* Zr2YLaO7 [Imma]: DFT-PBE calculated bandgap 3.4 eV